{"compound": "LiAuO", "space_group": "I4/mmm, no. 139", "method": "PBE+D3", "formation enthalpy [eV per atom]": -0.98}
{"compound": "HfNb2CN2", "space_group": "P-3m1, no. 164", "method": "GGA-PBE", "ρλ along the c-axis [10⁻¹⁶ Ω m²]": 9.073}